r²SCAN run on amorphous InGaZnO4 (cooled at 270 K/ps), O atom (neighbours Ga at 1.90 Å (which has 5 O), Ga at 2.00 Å (5 O), In at 2.16 Å (4 O); 3.54 Å from the defect) at an O vacancy with one H 3.7 Å away (charge 0; as H on metal; the missing O was bonded to 2 In and 1 Ga; the metals nearest to the vacant site are In at 2.0 Å, Zn at 2.2 Å, Zn at 2.6 Å, Zn at 2.7 Å and Ga at 2.9 Å) (remark: not checked against measurements; a learned potential made the glass; it may ionize in a larger cell) finished: isotropic ¹⁷O hyperfine constant a_iso = -65.3 MHz, principal ¹⁷O HFCC (smallest in magnitude) = -54.4 MHz, ¹⁷O hyperfine tensor eigenvalue of second-largest magnitude = -54.8 MHz, ¹⁷O hyperfine tensor eigenvalue of greatest magnitude = -86.6 MHz